Calculated properties

When the band of the bend of OH bonded to Hf and Si (one mode per cell) at the reacting site after the step O-HfBr3* + H2S → O-HfBr2(SH)* + HBr (earlier: HfBr4 binds at O-H and loses Br as HBr) on hydroxylated (101) face of α-cristobalite SiO<sub>2</sub> with 4.9 OH nm⁻² present as single silanols (1.6 nm² supercell) is calculated with DFT-PBEsol (remark: not checked against measurements; the product may have lower forms; rough, from few k-points), the sum of the two in-plane components of the infrared intensity per cell is 120 km/mol.